We ran HSE06 on TlPbUCl6 (space group #163) and found that its calculated direct band gap is 2.79 eV. When Na2ZrGeSe4 (space group #10) is calculated with r2SCAN, the calculated direct band gap is 0.51 eV.